MgPd3Cu2, (10-10) film, about 7 Å thick ({211} on the underlying cubic axes), with Ag for the outermost Cu by HSE06 hybrid DFT → electronic density of states near the Fermi level (within about 0.2 eV) 0.193 states/eV per atom
MgAu₂Ga (101̄0) surface [P6₃/mmc, hexagonal], 7.6 Å thick layer by DFT-LDA → workfunction 4.49 eV